Calculated properties

LiBeN in No. 62 by hybrid DFT (HSE06) -> calculated smallest valence-to-conduction band separation at the same k-point 2.99 eV, mass density 1.93 g/cm^3, energy above the lowest-energy combination of other phases 35 meV/atom
Co₃Fe₆Ga₃O₁₆ in No. 6 by r2SCAN+U -> calculated smallest valence-to-conduction band separation at the same k-point 0.74 eV
Rb₅Ni₂Pd₃F₁₅ in No. 166 by r2SCAN+U -> calculated smallest valence-to-conduction band separation at the same k-point 2.12 eV
MgB2C2 in Pnnm by hybrid DFT (HSE06) -> calculated smallest valence-to-conduction band separation at the same k-point 2.60 eV, mass density 2.53 g/cm^3, energy above the lowest-energy combination of other phases 7 meV/atom
BeAlB in No. 216 by hybrid DFT (HSE06) -> calculated smallest valence-to-conduction band separation at the same k-point 2.94 eV
thallium indium diselenide (TlInSe₂) in No. 119 by hybrid DFT (HSE06) -> calculated smallest valence-to-conduction band separation at the same k-point 1.91 eV [experiment: TlInSe2 (TlSe type, I4/mcm): smallest direct gap = 1.36 eV (single crystal, forbidden direct transition fit, optical absorption)]
FeHfF₆ in No. 2 by DFT (r2SCAN) -> calculated smallest valence-to-conduction band separation at the same k-point 1.26 eV
AlB3O6 in C2 by hybrid DFT (HSE06) -> calculated smallest valence-to-conduction band separation at the same k-point 7.97 eV
CaCuO2 in Cmcm by DFT-PBEsol -> calculated smallest valence-to-conduction band separation at the same k-point 0.30 eV
CuNbS₃ in No. 62 by hybrid DFT (HSE06) -> calculated smallest valence-to-conduction band separation at the same k-point 0.93 eV
CsAgSiCl₆ in No. 4 by DFT (r2SCAN) -> calculated smallest valence-to-conduction band separation at the same k-point 3.18 eV
MgReH₉ in No. 174 by hybrid DFT (HSE06) -> calculated smallest valence-to-conduction band separation at the same k-point 6.00 eV